chalcopyrite MgSiP2 (space group I-42d), substitutional Ir on the Mg site, 1 in every 10 substituted by WC (remark: doubtful: it includes the strain energy of another functional's geometry) => substitution energy 1.94 eV